According to r²SCAN, Ga4Al (P4/mmm) has an absorption of a small sphere in water (400 to 700 nm) of 7.2 μm²/μm³ and an absorption of a small sphere in water (700 to 1350 nm) of 1.4 μm²/μm³.
According to r²SCAN, Sc4Ru3Al (P4/mmm) has an absorption of a small sphere in water (400 to 700 nm) of 14 μm²/μm³ and an absorption of a small sphere in water (700 to 1350 nm) of 7.0 μm²/μm³.
According to r²SCAN, ordered Sr0.5Ca1.5Zn (P4mm, no. 99) has an absorption of a small sphere in water (400 to 700 nm) of 54 μm²/μm³ and an absorption of a small sphere in water (700 to 1350 nm) of 5.9 μm²/μm³.
At the r²SCAN level, Er4 Ge4 In1 Ni2 (C2/m, no. 12) shows an absorption of a small sphere in water (400 to 700 nm) of 13 μm²/μm³ and an absorption of a small sphere in water (700 to 1350 nm) of 4.9 μm²/μm³.
At the r²SCAN level, Fe3 Ge1 Mn2 (I41/amd, no. 141) shows an absorption of a small sphere in water (400 to 700 nm) of 13 μm²/μm³ and an absorption of a small sphere in water (700 to 1350 nm) of 3.4 μm²/μm³.
At the r²SCAN level, ScMgB (R-3m) shows an absorption of a small sphere in water (400 to 700 nm) of 25 μm²/μm³ and an absorption of a small sphere in water (700 to 1350 nm) of 5.6 μm²/μm³.
At the r²SCAN level, YCu2Al5 (Immm) shows an absorption of a small sphere in water (400 to 700 nm) of 8.9 μm²/μm³ and an absorption of a small sphere in water (700 to 1350 nm) of 3.8 μm²/μm³.
According to r²SCAN, Al1 Co1 Pd1 Zr1 (F-43m, no. 216) has an absorption of a small sphere in water (400 to 700 nm) of 13 μm²/μm³ and an absorption of a small sphere in water (700 to 1350 nm) of 6.0 μm²/μm³.
According to r²SCAN, Ge1 Mg1 Ni1 Ru1 (F-43m, no. 216) has an absorption of a small sphere in water (400 to 700 nm) of 17 μm²/μm³ and an absorption of a small sphere in water (700 to 1350 nm) of 6.6 μm²/μm³.
According to r²SCAN, C1 S4 Sc8 Se3 (R-3m, no. 166) has an absorption of a small sphere in water (400 to 700 nm) of 24 μm²/μm³ and an absorption of a small sphere in water (700 to 1350 nm) of 14 μm²/μm³.
At the r²SCAN level, Y3Pd7Ge4 (C2/m) shows an absorption of a small sphere in water (400 to 700 nm) of 18 μm²/μm³ and an absorption of a small sphere in water (700 to 1350 nm) of 6.2 μm²/μm³.
At the r²SCAN level, CaLaPtAu (Amm2) shows an absorption of a small sphere in water (400 to 700 nm) of 19 μm²/μm³ and an absorption of a small sphere in water (700 to 1350 nm) of 8.8 μm²/μm³.
According to r²SCAN, Au1 Cu1 Si1 (Fmmm, no. 69) has an absorption of a small sphere in water (400 to 700 nm) of 14 μm²/μm³ and an absorption of a small sphere in water (700 to 1350 nm) of 3.9 μm²/μm³.
At the r²SCAN level, Pd1 Ru1 Y2 (P4/mmm, no. 123) shows an absorption of a small sphere in water (400 to 700 nm) of 21 μm²/μm³ and an absorption of a small sphere in water (700 to 1350 nm) of 5.4 μm²/μm³.
According to r2SCAN+U, YCr2O6 (P-31m) has an absorption of a small sphere in water (400 to 700 nm) of 10 μm²/μm³ and an absorption of a small sphere in water (700 to 1350 nm) of 13 μm²/μm³.
According to r²SCAN, Cr1 Ga1 Pt6 (P4/mmm, no. 123) has an absorption of a small sphere in water (400 to 700 nm) of 11 μm²/μm³ and an absorption of a small sphere in water (700 to 1350 nm) of 4.3 μm²/μm³.